With DFT-r2SCAN, we obtain for Ba4Ag2O (P21/m) a density of states within about 0.4 eV of the Fermi level of 0.700 states/eV per atom.
With HISS, we obtain for a neutral Al-on-Ti antisite (6-fold site) in Ti3Ta2Al2C3 (R-3m) (40-atom cell) a density of states within about 0.4 eV of the Fermi level of 0.220 states/eV per atom.
With optPBE-vdW, we obtain for Cd substituting for Mg (site 2 of 3) in SrMg9Y2 (C2/m) (1 of 27 replaced) a density of states within about 0.4 eV of the Fermi level of 0.826 states/eV per atom.
With DFT-r2SCAN, we obtain for neutral interstitial B in CsCl-type LaTl (Pm-3m) (32-atom simulation cell) a density of states within about 0.4 eV of the Fermi level of 0.764 states/eV per atom.
With r2SCAN+SOC, we obtain for Mg substituting for Cu (site 5 of 5) in Pt4NiCu11 (Fmmm) (1 of 22 replaced) a density of states within about 0.4 eV of the Fermi level of 0.573 states/eV per atom.
With DFT-HSE06, we obtain for CaIn2Bi (P4/mmm) a density of states within about 0.4 eV of the Fermi level of 0.389 states/eV per atom.
Calculations on a neutral Li interstitial in Rb3As2 (C2/c) (30-atom cell) with DFT-PBEsol yield a density of states within about 0.4 eV of the Fermi level of 0.734 states/eV per atom.
With SOGGA, we obtain for a neutral Ta vacancy defect (site 1 of 3) in Ta4NbV3C8 (Pmm2) (32-atom simulation cell) a density of states within about 0.4 eV of the Fermi level of 0.370 states/eV per atom.